Calculated properties

Task: estimate the BLYP result for SrVAsO6 (P312).
Answer: calculated band gap 1.65 eV